First-principles data

With B3LYP-D4/C-PCM with 12 explicit outer waters, we obtain for [Te(C3H3O4)(OH)3(H2O)] (solvent: water) (square pyramidal, singlet, ligand bound by 1 carboxyl O, protonated at carboxyl O; ligand, in any protonation state: malonate) an average Te–O bond distance for coordinated carboxy groups of 2.606 angstrom, an average Te–O(hydroxide) bond length of 1.960 angstrom, a ⟨r(Te–OH2)⟩ of 2.549 angstrom, a count of donated hydrogen bonds to outer-sphere water of 3 and a no. of H-bonds accepted from outer H₂O of 5.